amorphous MoO3 with 4.1 OH per nm² (a model of molybdenum's native oxide), reaction Mo(C6H6)2 → C12H11Mo* + H* (by C-H scission, and then H2O leaves to the gas, taking the surface's OH with it), 1.46 nm² cell / HSE06-D3(BJ)//r2SCAN+rVV10 (remark: r2SCAN+rVV10 missed its lab check on barriers; a higher saddle may lie on the way; a lower path may exist; a structure isn't fully relaxed; its electronic state is in doubt; one patch of a glass that a learned potential made; other bonds change too; the path was followed in a higher electronic state) / activation barrier relative to the adsorbed state: 0.60 eV / transition-state energy relative to the separated reactants: -1.64 eV
pristine NiAl(110), reaction MoOCl4 → MoCl4* + O*, 0.92 nm² surface unit cell, gas-phase pressure of 10 Pa / transition-state theory on optB88-vdW//r2SCAN+rVV10 (remark: r2SCAN+rVV10 missed its lab check on sticking probabilities; a higher saddle may lie on the way) / activation energy for reaction out of the adsorbed state from the Arrhenius equation at 250 °C: 0.43 eV / log10 k_fwd (k_fwd in s⁻¹, adsorbed reactant) at 250 °C: 8.3 / log10 of the back-reaction rate constant in s⁻¹ at 250 °C: 6.9 / log10(forward TOF / s⁻¹) at 250 °C, without the back reaction: 4.2
bare W(110) surface, full inhibitor layer of pinacolborane (bound by HBpin → BC6H12O2* + ½ H2), supercell area 1.48 nm², surface density 2.7 molecules per nm² / r2SCAN+rVV10 / mean q_B of the largest adsorbed fragment of each molecule: -0.59 e
OH-terminated amorphous Ta2O5 (4.7 OH nm⁻²), reaction MoCl5 → MoCl4* + Cl* at a full inhibitor layer of butanethiol (bound by BuSH + OH* → C4H9S* + H2O; 3.1 per nm²), less one molecule per cell,, 1.27 nm² surface unit cell, gas-phase pressure of 10 Pa / transition-state theory on r2SCAN+rVV10 (remark: not checked against measurements; from a constrained structure, not a true saddle; in the adsorbed product the ligand only bridges to the surface; no saddle was found; one patch of a glass that a learned potential made; other bonds change too; the inhibitors move aside, over an unknown barrier; the product can fall back, so it assumes a further step that takes 1 s; the slab has a lower form; with estimated vibrations) / base-10 logarithm of the per-site net rate in s⁻¹ at 250 °C, assuming no competing reactions: 2.2 / base-10 logarithm of the per-site net rate in s⁻¹ at 400 °C, assuming no competing reactions: -1.1 / base-10 logarithm of the per-site net rate in s⁻¹ at 550 °C, assuming no competing reactions: -3.3
bare CoSi2(111), ending in a Si-Co-Si trilayer, tricarbonyl(trimethylenemethane)ruthenium adsorbed on a full inhibitor layer of aniline (bound by aniline → C6H6N* + H*; 3.6 per nm²), 1.10 nm² cell / r2SCAN+rVV10 (remark: not checked against measurements) / energy of molecular adsorption, with negative values meaning bound: -0.63 eV
amorphous WO3 with 4.1 OH/nm² (model of the native oxide on W), reaction O-H* + HfCl4 → O-HfCl3* + HCl at a full inhibitor layer of 3-hexyne (bound by hexyne + H* → C6H11*; 2.7 per nm²), supercell area of 1.46 nm² / rev-vdW-DF2//r2SCAN+rVV10 (remark: not checked against measurements; from a constrained structure, not a true saddle; one patch of a glass that a learned potential made; the products lie above the transition state) / transition-state energy relative to the separated reactants: 0.76 eV / ΔE‡ shift of the TS level by the inhibitor (inhibited − uninhibited, best site on each): 1.37 eV
bare (100)-oriented TiN relative to amorphous Si3N4 with surface group densities of 4.3 nm⁻² for NH2 and 4.3 nm⁻² for NH, initial uptake of (cyclopentadienyl)tris(dimethylamido)zirconium with no inhibitor, precursor pressure at the surface 10 Pa / transition-state theory on rev-vdW-DF2//r2SCAN+rVV10 (no better than guessing on published processes) (remark: this method missed its lab check on sticking probabilities; first steps on ideal surfaces, not a film's selectivity; one patch of a glass that a learned potential made; the slab has a lower form; this approach missed its lab check on selectivity; uptake on TiN(100) may be too high) / log10 of the uptake rate on TiN(100) over that on Si3N4 at 150 °C: 3.4 / log10 of the uptake rate on TiN(100) over that on Si3N4 at 250 °C: 3.2
bare C54-TiSi2(001), MoCl5 adsorbed on a full inhibitor layer of bis(dimethylamino)dimethylsilane (bound by SiMe2(NMe2)2 → SiC4H12N* + C2H6N*; 1.3 per nm²), less one molecule per cell,, 1.57 nm² cell / transition-state theory on r2SCAN+rVV10 (remark: not checked against measurements; the slab has a lower form; with estimated vibrations) / Arrhenius activation energy of molecular desorption at 400 °C: 7.73 eV / log10 of the desorption prefactor of the molecularly adsorbed species in s⁻¹ at 400 °C: 19.4 / log10(k_des/s⁻¹) for molecular desorption at 250 °C: -55.2 / log10(k_des/s⁻¹) for molecular desorption at 400 °C: -38.5 / log10(k_des/s⁻¹) for molecular desorption at 550 °C: -28.0
O-terminated TiN(111) with 1 ML O on the sites of the next N layer and H on 1/3 of the O atoms, (1,3-cyclohexadiene)(p-cymene)ruthenium adsorbed, supercell area of 0.93 nm² / transition-state theory on rev-vdW-DF2//r2SCAN+rVV10 (remark: not checked against measurements; crowded by its periodic images) / Arrhenius activation energy of molecular desorption at 250 °C: 1.06 eV / log10(k_des/s⁻¹) for molecular desorption at 150 °C: 5.7 / log10(k_des/s⁻¹) for molecular desorption at 250 °C: 8.1 / log10(k_des/s⁻¹) for molecular desorption at 350 °C: 9.8 / log10(k_des/s⁻¹) for molecular desorption at 450 °C: 10.9
bare Cu(111) surface, reaction Ta(NtBu)(NMe2)3 → Ta(NtBu)(NMe2)2* + NMe2* (Ta(NtBu)(NMe2)3 = (tert-butylimido)tris(dimethylamido)tantalum), supercell area of 1.48 nm² / optB88-vdW//r2SCAN+rVV10 (remark: not checked against measurements) / reaction energy with the products still adsorbed and the surface annealed, referenced to the separated reactants: -1.50 eV
amorphous Si3N4 with 4.3 NH2 and 4.3 NH per nm², tetrakis(dimethylamido)hafnium adsorbed on a full inhibitor layer of benzoic acid (bound by PhCOOH + NH2* → C7H5O2* + NH3; 4.3 per nm²), less one molecule per cell,, 1.16 nm² cell / r2SCAN+rVV10 (remark: not checked against measurements; one patch of a glass that a learned potential made; the slab has a lower form) / energy of molecular adsorption, with negative values meaning bound: -0.72 eV
OH-terminated amorphous HfO2 (6.7 OH nm⁻²), trichloro(cyclopentadienyl)hafnium adsorbed on a full inhibitor layer of aniline (bound by aniline + OH* → C6H6N* + H2O; 4.2 per nm²), 1.19 nm² surface unit cell, gas-phase pressure of 10 Pa / transition-state theory on rev-vdW-DF2//r2SCAN+rVV10 (remark: not checked against measurements; one patch of a glass that a learned potential made; with estimated vibrations) / lg θ_eq for molecular adsorption at 250 °C, with no reactions considered: -9.6
bare Ru(0001), reaction Ru(tmm)(CO)3 → Ru(tmm)(CO)2* + CO* (Ru(tmm)(CO)3 = tricarbonyl(trimethylenemethane)ruthenium) at a full inhibitor layer of butyl(dimethylamino)dimethylsilane (bound by SiMe2(nBu)(NMe2) → SiC8H20N* + ½ H2; 1.9 per nm²), 1.57 nm² cell, gas at 10 Pa / transition-state theory on r2SCAN+rVV10 (remark: not checked against measurements; from a constrained structure, not a true saddle; the inhibitors move aside, over an unknown barrier; the rate leaves out the wait in a deeper state, so may be far too fast; the top may be a constrained point on the way into the layer; with estimated vibrations) / base-10 logarithm of the per-site net rate in s⁻¹ at 150 °C, assuming no competing reactions: -2.2 / base-10 logarithm of the per-site net rate in s⁻¹ at 250 °C, assuming no competing reactions: -2.1 / base-10 logarithm of the per-site net rate in s⁻¹ at 350 °C, assuming no competing reactions: -2.0
Si(100) (2×1) reconstructed surface with every dimer atom capped by one Cl, reaction Mo(PhEt)2 → Mo(PhEt)* + PhEt (Mo(PhEt)2 = bis(ethylbenzene)molybdenum), supercell area of 1.18 nm² / r2SCAN+rVV10 (remark: this method missed its lab check on barriers; a lower path may exist; a structure isn't fully relaxed; from a constrained structure, not a true saddle; its electronic state is in doubt) / transition-state energy relative to the separated reactants: 1.10 eV
bare Ta(110) surface, bis(ethylcyclopentadienyl)ruthenium adsorbed on a full inhibitor layer of aniline (bound by aniline → C6H6N* + ½ H2; 2.4 per nm²), less one molecule per cell,, 1.23 nm² surface unit cell, gas-phase pressure of 10 Pa / transition-state theory on r2SCAN+rVV10 (remark: not checked against measurements; with estimated vibrations) / lg θ_eq for molecular adsorption at 250 °C, with no reactions considered: 0.0
Co(0001) precovered with one monolayer of H in threefold fcc hollows, reaction MoCl5 → MoCl4* + Cl*, supercell area of 0.84 nm² / RPBE//r2SCAN+rVV10 (remark: not checked against measurements; a product has no bond to the surface, and might desorb) / ΔE_rxn (separated reactants → adsorbed products): 0.98 eV
amorphous SiO2 with 4.1 F per nm², methoxo(methyl)bis(methylcyclopentadienyl)hafnium adsorbed, 1.45 nm² cell, gas at 10 Pa / transition-state theory on r2SCAN+rVV10 (remark: not checked against measurements; one patch of a glass that a learned potential made; the adsorbed molecule has a nearly broken bond; the slab has a lower form) / lg θ_eq for molecular adsorption at 250 °C, with no reactions considered: -9.9
native cobalt oxide, modelled as wurtzite CoO(0001) with 5.7 bridging OH/nm², reaction Mo(PhEt)2 → C16H19Mo* + H* (by C-H scission; Mo(PhEt)2 = bis(ethylbenzene)molybdenum), 1.40 nm² surface unit cell, gas-phase pressure of 10 Pa / transition-state theory on HSE06-D3(BJ)//r2SCAN+rVV10 (remark: r2SCAN+rVV10 missed its lab check on sticking probabilities; a lower path may exist; a spin crossing wasn't calculated; a structure isn't fully relaxed; with estimated vibrations) / log10 k_fwd (k_fwd in s⁻¹, adsorbed reactant) at 250 °C: -9.1
O-Co(CO)2*-modified a-Al2O3 (7.2 OH per square nanometre), the chemisorbed product of O-H* + CoCp(CO)2 → O-Co(CO)2* + CpH, H2 adsorbed, supercell area of 1.11 nm² / rev-vdW-DF2//r2SCAN+rVV10 (remark: not checked against measurements; one patch of a glass that a learned potential made; the slab has a lower form) / energy of molecular adsorption, with negative values meaning bound: -0.08 eV
bare NiSi(010), in the setting Pnma, whose b is the shortest axis, reaction MoO2Cl2 → MoOCl2* + O*, 1.13 nm² cell / rev-vdW-DF2//r2SCAN+rVV10 (remark: r2SCAN+rVV10 missed its lab check on barriers; a structure isn't fully relaxed; includes a rearrangement of the surface; other bonds change too; the adsorbed molecule has a nearly broken bond; the slab has a lower form) / activation barrier relative to the adsorbed state: 1.46 eV
clean Mo(110) surface versus an a-SiO2 surface with 4.1 OH groups per nm², initial uptake of (2,4-dimethylpentadienyl)(ethylcyclopentadienyl)ruthenium with no inhibitor, precursor pressure at the surface 10 Pa / transition-state theory on r2SCAN+rVV10 (no better than guessing on published processes) (remark: this method missed its lab check on sticking probabilities; first steps on ideal surfaces, not a film's selectivity; one patch of a glass that a learned potential made; the slab has a lower form; this approach missed its lab check on selectivity; uptake on Mo(110) may be too high; uptake on SiO2 is rough) / log10 uptake rate on Mo(110) minus log10 uptake rate on SiO2 at 250 °C: 7.1 / log10 uptake rate on Mo(110) minus log10 uptake rate on SiO2 at 350 °C: 5.8
amorphous Si2N2O surface model with NH2, OH and NH groups at respective areal densities of 1.7, 3.4 and 3.4 nm⁻², reaction O-H* + RuCp2 → O-Ru(C5H5)* + CpH (RuCp2 = bis(cyclopentadienyl)ruthenium), 1.18 nm² surface unit cell, gas-phase pressure of 10 Pa / transition-state theory on rev-vdW-DF2//r2SCAN+rVV10 (remark: this method missed its lab check on sticking probabilities; its edge-sharing tetrahedra may be unusually reactive; one patch of a glass that a learned potential made; the product can fall back, so it assumes a further step that takes 1 s; the slab has a lower form) / base-10 logarithm of the per-site net rate in s⁻¹ at 150 °C, assuming no competing reactions: -20.9 / base-10 logarithm of the per-site net rate in s⁻¹ at 250 °C, assuming no competing reactions: -16.0 / base-10 logarithm of the per-site net rate in s⁻¹ at 350 °C, assuming no competing reactions: -12.6 / base-10 logarithm of the per-site net rate in s⁻¹ at 450 °C, assuming no competing reactions: -10.4
Mo(110)-(2×1)-O (0.5 ML, threefold hollow sites), reaction [C2H6N]* + Ru(EtCp)2 → EtCp* + [C2H6N]Ru(EtCp) (Ru(EtCp)2 = bis(ethylcyclopentadienyl)ruthenium) at a full inhibitor layer of (dimethylamino)trimethylsilane (bound by SiMe3(NMe2) → SiC3H9* + C2H6N*; 1.1 per nm²), supercell area of 1.82 nm² / r2SCAN+rVV10 (remark: not checked against measurements; a structure isn't fully relaxed) / overall energy change of reaction from isolated reactants to isolated products: 3.15 eV
Si0.5Ge0.5(100) with Si–Ge dimers each carrying OH on the Si and H on the Ge, the OH alternating sides along the row, reaction O-[C3H9Si]* + MoCl5 → O-MoCl4* + [C3H9Si]Cl at a full inhibitor layer of (dimethylamino)trimethylsilane (bound by SiMe3(NMe2) + H* → SiC3H9* + C2H7N; 3.3 per nm²), 1.22 nm² surface unit cell, gas-phase pressure of 10 Pa / transition-state theory on optB88-vdW//r2SCAN+rVV10 (remark: not checked against measurements; a higher saddle may lie on the way; an electron may have moved between the precursor and the surface; from a constrained structure, not a true saddle; one random arrangement of the alloy; with estimated vibrations) / base-10 logarithm of the per-site net rate in s⁻¹ at 250 °C, assuming no competing reactions: -29.7 / base-10 logarithm of the per-site net rate in s⁻¹ at 400 °C, assuming no competing reactions: -23.1 / base-10 logarithm of the per-site net rate in s⁻¹ at 550 °C, assuming no competing reactions: -18.8